Computed values

r2SCAN+rVV10 gives the reaction Si-O + CH3OH → Si-OCH3 + H-O of one molecule with one Si-O bond in Zn$_{2}$SiO$_{4}$ in the amorphous state (first-order saddle point, one 1.65 Å bond chosen as representative, attacked Si (4 O), leaving O (1 Si, 2 Zn, at 90° and 161° to the bond)) (remark: a learned potential made the glass; other bonds change too; the attacked bond doesn't fully break) an imaginary wavenumber with the rest of the glass held still of 314 cm-1, a distance from the attacked Si to the leaving O of 1.70 Å, a distance from the attacked Si to the molecule's O of 2.28 Å, a distance from the molecule's O to the transferred H of 1.29 Å and a distance from the leaving O to the transferred H of 1.12 Å.
PBEsol predicts that the band of the bend of OH bonded to Si (mixed with the Si-O stretch of OH bonded to Si; motion of the slab's own bonds; 3 modes per cell) at the reacting site before the step O-H* + Hf(OiPr)4 → O-Hf(OiPr)3* + iPrOH on α-cristobalite SiO$_{2}$(101) surface with 4.9 single silanol groups per nm² (supercell cross-section 1.6 nm²) (remark: not checked against measurements; rough, from few k-points) has an infrared intensity (per cell, summed over both in-plane directions) of 330 km/mol.